First-principles data

- HfTiMoCu (space group P4mm), (110) slab, 4.6 Å thick film: HSE06 work function φ 4.14 eV
- Sr2IrInO6 (space group C2/m), neutral Sr vacancy, 30-atom cell: mBEEF N(E) within ~0.4 eV of E_F 0.404 states/eV per atom, spin polarization P close to the Fermi level -39.22 %, net spin magnetisation per cell 5.878 μB, maximum site-projected spin moment 1.349 μB
- Sr2Mg5In3 (space group P-4m2), neutral In antisite on the Mg site (site 4 of 4), calculated in a cell of 30 atoms: r2SCAN average outward breathing displacement of the defect's nearest neighbours -0.034 Å, maximum host-atom displacement Δr_max 0.135 Å
- potassium hexafluorophosphate (space group R-3), (11-20) slab, 7.3 Å thick film: HSE12s ionization potential (IP) 11.59 eV
- AgInBi (space group Immm), (100) slab, 6.2 Å thick film: r2SCAN+SOC (remark: doubtful) N(E) within ~0.2 eV of E_F 0.384 states/eV per atom
- Zn3SSe2 (space group Cm), substitutional Sb on the Se site (site 1 of 4), 1-in-12 replacement: MACE-MPA-0 (machine-learned potential) substitution energy E_sub 2.27 eV
- Ba2Mg2AsPO (space group Cmcm): SevenNet-l3i5 (machine-learned potential) mean atomic volume 24.1 A^3/atom
- ZrNb2MoS8 (space group P3m1), substitutional Cr on the Nb site (site 1 of 2), 1-in-6 replacement: HSE06 N(E) within ~0.4 eV of E_F 0.179 states/eV per atom, spin polarization P close to the Fermi level -58.58 %, net spin magnetisation per cell 4.777 μB, maximum site-projected spin moment 2.745 μB